DFT results

[rev-vdW-DF2] PbOsNbLi (space group F-43m, cubic) (remark: without LO-TO splitting): highest Γ-point phonon frequency = 370 cm-1
[r2SCAN] GeTe2 (space group Fdd2, orthorhombic): calculated density = 4.747 g/cm3, ⟨dNN⟩ = 2.595 Å, a = 13.57 Å, b lattice parameter = 25.95 Å, avg. NN distance at the Te site (2 neighbors) = 2.601 Å
[r2SCAN] Al3InP4 (space group Amm2, orthorhombic): atomic volume = 21.7 A^3/atom
[SOGGA] InPt2Mg (space group P4/mmm, tetragonal) (remark: without LO-TO splitting): highest Γ-point phonon frequency = 292 cm-1
[PET-MAD-S 1.6 (machine-learned potential)] In5GaP4As2 (space group P3m1): bulk elastic modulus = 63 GPa
[PBEsol] BeRbP (space group P-6m2, hexagonal), in the RbBeAs lattice: lowest zone-center optical phonon frequency (negative if imaginary) = 97.32 cm-1
[TASK] Mg3BN3 (space group P63/m): computed bandgap = 3.46 eV
[MS1] Cd3BeS4 (space group I-42m, tetragonal): computed bandgap = 2.18 eV
[HSE06] Sr5Se4Te (space group Immm, orthorhombic), [001] axis strained uniaxially by +3.6%: computed lowest direct band-gap energy E_dir = 2.810 eV
[HSEsol] α-ThSi2-type LaGe2 (space group I41/amd), +1.5% uniaxial strain along [001]: elastic strain energy = 1.429 meV/atom, applied uniaxial stress (σ > 0 for tension) = 1.552 GPa
[r2SCAN] MgAl2HfO6 (space group R3), on the lattice of MgSc2HfO6: computed lowest direct band-gap energy E_dir = 4.672 eV
[r2SCAN] Y4Te3Se3S (space group C2, monoclinic) (remark: doubtful: the cell and its end members may not have kept one structure): Y4Te3S4–Y4Te3Se4 mixing energy (C2/m endmembers as reference) = 6.653 meV/atom
[rev-vdW-DF2] P2S3 (space group Pnma, orthorhombic): mh* (harmonic average over directions) = 0.610 m0
[GW (G0W0@HSE06)] wolframite-type TaGaO4, under biaxial strain of +1.2% in the (001) plane: computed lowest direct band-gap energy E_dir = 6.006 eV
[r2SCAN] NbGa (space group Cmcm), -1.5% biaxial strain in the (010) plane: first-shell Nb bond distance (max.) = 3.132 Å, strain perpendicular to the (010) plane = 1.107 %
[r²SCANh] NaIn2Cl3 (space group C2/m): computed bandgap = 2.20 eV